tetragonal titanium monoaluminide (P4/mmm), L1_0 structure, uniaxial compression along [001], other stresses relaxed
functional: r2SCAN
remark: not checked against measurements; approximate; only a few wavevectors were tested
ideal strength (true stress, limited by phonon instability): 9.24 GPa
compressive ε_eng at instability onset: 10.8 %

amorphous phase of In-Ga-Zn-O with 1:1:4 cation stoichiometry, O atom (of a hydroxyl; neighbours Zn at 1.97 Å (which has 4 O), Zn at 2.08 Å (5 O), Zn at 2.21 Å (5 O); H at 0.976 Å; 0.98 Å from the defect) at interstitial H (charge +1; as a hydroxyl; nearest metals Zn at 2.4 Å, Zn at 2.5 Å, Zn at 2.5 Å, Zn at 2.7 Å and In at 3.2 Å)
functional: LAK on r2SCAN geometries
remark: such values missed their lab check; a learned potential made the glass
¹⁷O quadrupole coupling constant (C_Q): -5.91 MHz
asymmetry parameter η of the electric field gradient tensor: 0.48

amorphous phase of In-Ga-Zn-O with 1:2:1 cation stoichiometry, O atom (bonded to 1 In and 3 Zn; 3.64 Å from the defect) at interstitial H (charge -1; as H on metal; nearest metals Zn at 1.7 Å, Ga at 1.9 Å, Zn at 2.4 Å, Ga at 2.5 Å and In at 3.4 Å)
functional: HSE06 on r2SCAN geometries
remark: such values missed their lab check; a learned potential made the glass; usually not the lowest form at this charge
¹⁷O quadrupole coupling constant (C_Q): -2.52 MHz

diamond-cubic Ge (Fd-3m), B on Ge's site next to a vacancy of Ge, net spin 0 μB at charge -1 and 1 μB at charge -2
functional: DD-r2SCAN
remark: the spin is unsure; the pair isn't bound at some charges; depends on the cell's size
(-2/-1) double acceptor level above the valence band: 0.37 eV
(-2/-1) double acceptor level below the conduction band: 0.34 eV

Ru (P63/mmc), adsorbed atomic Br on the (0001) surface, unreconstructed, with the B step (close-packed, with a triangular microfacet), on the vicinal (01-19) surface with terraces 10.5 Å wide on average, between A and B steps in turn, one Br per 8.1 Å of step, with Br at the step, in an fcc hollow, bonded to 2 Ru of the step's edge and 1 Ru of the terrace
functional: RPBE on rescaled PBEsol geometries
remark: not checked against measurements
relative energy ΔE with respect to the most favorable terrace site: -0.23 eV

neutral 180° domain wall in monolayer GeSe of the SnS type, at +4% strain along the armchair axis with the other axis held, started on a row with an upper metal, two walls per 10 cells
functional: LDA
remark: not checked against measurements; the wall may be at a saddle, and functionals differ widely
DW energy EDW (negative if the striped state is preferred): 61.58 meV/Å
wall width from the steepest gradient between rows: 7.4 Å
maximum polar displacement between domain walls normalized to the single-domain value: 0.97

interstitial carbon near the interface between amorphous HfO2 and the underlying amorphous InGaZn4O7, interface 2, 0.4 Å into a-HfO2, charge +4: bonded to 3 O, charge +2: bonded to 2 O + 1 Zn
functional: HSE06
remark: one site in one model; not converged with the cell's size; its depth differs with its charge; this method missed its lab check
U_eff = E(q+1) + E(q−1) − 2E(q) at q = +3: -2.09 eV

monoclinic HfO2 (P21/c), Si on Hf's site next to interstitial N, charge +2, spin 1/2, about C1 symmetry, nucleus: O with 1 Si at 1.64 Å and 2 Hf at 2.08 to 2.15 Å, 2.68 Å from the atom with the most spin
functional: r2SCAN on HSE06 geometries
remark: in a test radical the isotropic part was over 25% off the all-electron value
isotropic ¹⁷O HFCC: -4.46 MHz
electron–nuclear dipolar coupling constant T for ¹⁷O (A∥ = A_iso + 2T): -2.78 MHz

ZrO2 with the monoclinic P21/c structure, Na acceptors on 6.25% of the cation sublattice, O-site vacancies (4.69%) providing charge compensation, fully relaxed, single Zr30Na2O61 SQS
functional: HSE06
remark: not checked against measurements
tr(ε∞)/3: 4.32

the reaction NiCl2* → NiCl* + Cl* on Ni(111)
functional: r2SCAN+rVV10//rev-vdW-DF2
remark: this method puts whole depositions too far uphill
energy change of the surface reaction, each species adsorbed on its own: 0.07 eV

reaction CH4* → CH3* + H* on Ni-terminated δ-Ni2Si(100) (axes b < a < c) precovered with 7.6 CH3 per nm², cell cross-section 1.05 nm^2
functional: RPBE//rev-vdW-DF2
remark: the layer rearranges into a higher form than its reference, and a lower one may exist; the search may have missed a lower arrangement of the layer
ETS − EIS, with the adsorbed reactant as initial state: 2.65 eV
transition-state energy relative to the separately adsorbed products: 0.24 eV
saddle-point energy with respect to the gaseous reactant: 2.70 eV
change in apparent activation energy relative to the clean surface, both measured from the gas phase: 1.70 eV

hydroxylated anatase TiO2(001), with 4.7 terminal OH per nm², surface Ti atom (bonded to 5 O, and to N of the adsorbate; 1.6 Å below the adsorbate-free surface's top heavy atom) beside intact adsorbed BuNH2, coverage 0.78 per nm²
functional: r2SCAN+rVV10
remark: the real surface's full reconstruction is left out; at best metastable, as a reacted form is lower
distance from Ti to its nearest bonded O neighbour: 1.83 Å
longest Ti–O bond length: 2.02 Å
surface–adsorbate Ti–N bond length: 2.25 Å

EtOH adsorbed on Si(111), with one OH on each top Si atom, molecular adsorbate, areal density 0.87 nm⁻²
functional: RPBE-D3//r2SCAN+rVV10
remark: not checked against measurements; an idealized termination
ΔE_ads (negative means binding): -0.75 eV

H2O2/bixbyite-Y2O3(111) (clean surface), molecular adsorbate, areal density 0.52 nm⁻²
functional: r2SCAN+rVV10
remark: at best metastable, as a reacted form is lower in r2SCAN+rVV10
ΔE_ads (negative means binding): -1.37 eV

α-AlF3 (11-20) surface, ligand transfer F* + HI → I* + HF, which hands I to a top Al atom (originally bonded to 5 F), 1.39 nm^2 surface supercell
functional: r2SCAN+rVV10
iodine-aluminum distance in the transition-state geometry, for the bond that forms: 2.70 Å
hydrogen-fluorine distance in the transition-state geometry, for the bond that forms: 1.20 Å
H-I separation at the saddle point (bond broken in the reaction): 1.91 Å
F-Al separation at the saddle point (bond broken in the reaction): 1.81 Å
lower bound on the magnitude of the transition-state imaginary frequency: 518 cm^-1

short-circuited Pt(111)/wurtzite Al0.67Sc0.33N(0001)/Pt(111) capacitor, 8 cation planes thick, ordered alloy with zigzag chains of the rarer cation, fcc Pt strained to fit the film, abrupt single-domain model, with 1 N removed and 1 O added for each outermost cation at its top interface, polarized toward the top interface
functional: RPBE on r2SCAN+rVV10 geometries
remark: not checked against measurements; a band edge is near the Fermi level in r2SCAN+rVV10, so carriers may spill into the film
normal component of the electric field within the film (negative if directed against the polarisation): -8.6 MV/cm